First-principles data

At the DFT-LDA level, a sheet of AuHO2 (Pmn21) (2 layers) shows an ionization potential (IP) of 6.92 eV.
At the HSE03 level, a (100)-oriented surface of Ga3PAs2 (#44) (thickness t = 3.9 Å) shows an ionization potential (IP) of 5.65 eV.
At the HSE06@PBE level, a (100)-oriented surface of SnSiO4 (#113) (thickness t = 6.8 Å) shows an ionization potential (IP) of 9.05 eV.
According to r²SCAN, a (11-20)-oriented surface of SnGe3 (#156) (film thickness: 4.2 Å, termination: H) has an ionization potential (IP) of 5.52 eV.
According to GGA-PBE, a (11-20)-oriented surface of CdZn4S5 (#160) (thickness t = 3.8 Å) has an ionization potential (IP) of 6.14 eV.
At the GGA-PBE level, a (001)-oriented surface of HfTiO4 (#13) (thickness t = 7.7 Å) shows an ionization potential (IP) of 6.08 eV.
According to GGA-PBEsol, an isolated sheet of Tl2O has an ionization potential (IP) of 4.86 eV.
According to revTPSS, a (110)-oriented surface of cubic BN (thickness t = 7.7 Å) has an ionization potential (IP) of 6.64 eV.
According to r²SCAN, an isolated sheet of In3Ga3Se4Te2 (remark: doubtful) has an ionization potential (IP) of 5.82 eV.
At the DFT-LDA level, a (001)-oriented surface of PbCl2-type ThS2 (thickness t = 4.3 Å) shows an ionization potential (IP) of 7.01 eV.
At the revPBE+D3(BJ) level, a neutral vacant tellurium site (site 3 of 3) in a sheet of Ga2TeSe (supercell of 36 atoms) (remark: doubtful) shows an ionization potential (IP) of 5.18 eV.
According to r2SCAN+D3(BJ), a sheet of 6R-PbI2 (R-3m) (2 layers) has an ionization potential (IP) of 6.52 eV.
At the r2SCAN+rVV10 level, a (110)-oriented surface of YScInN3 (#107) (thickness t = 9.4 Å) shows an ionization potential (IP) of 3.82 eV.
According to GGA-PBE, an isolated sheet of WMoS4 has an ionization potential (IP) of 5.85 eV.
According to DFT-LDA, an isolated sheet of WSSe (#164) (3L) (remark: doubtful) has an ionization potential (IP) of 5.16 eV.
According to GGA-PBE, a (100)-oriented surface of In2GaP3 (#44) (thickness t = 8.1 Å) has an ionization potential (IP) of 5.33 eV.
According to GGA-PBEsol, the (100) surface of HfO2 (P42/nmc) (8.9 Å film) has an ionization potential (IP) of 5.14 eV.
At the HSEsol level, a (11-20)-oriented surface of Cd2SSe (#156) (thickness t = 4.3 Å) shows an ionization potential (IP) of 6.70 eV.
According to r2SCAN+D3(BJ), a (11-20)-oriented surface of KYS2 (#166) (thickness t = 10.1 Å) has an ionization potential (IP) of 4.65 eV.
According to PBE+D3(BJ), the (10-10) surface of wurtzite GaSb (P63mc) (7.5 Å film) has an ionization potential (IP) of 4.42 eV. Experimentally, GaSb (F-43m) has an ionisation energy of 4.8 eV (photoemission threshold).
According to GGA-PBEsol, a (100)-oriented surface of NaBiSSe (#31) (thickness t = 4.2 Å) has an ionization potential (IP) of 4.37 eV.
At the r²SCAN level, a (010)-oriented surface of beta-Ag2Te (thickness t = 6.6 Å) shows an ionization potential (IP) of 4.99 eV.
At the GGA-PBE level, an isolated sheet of Sb2Te3 (in-plane strain εxx = εyy = -0.5%) shows an ionization potential (IP) of 4.80 eV.
According to HSEsol, an isolated sheet of ZrSn2S6 has an ionization potential (IP) of 7.35 eV.